Calculated properties

Calculations on wurtzite MgO [No. 186] with PBE+D3(BJ)-ATM yield a harmonic mean of the directional hole effective masses of 1.020 m_0.
Calculations on Ru4Pb3Si [R3] with DFT (PBE) yield an enthalpy of formation of 0.34 eV/atom.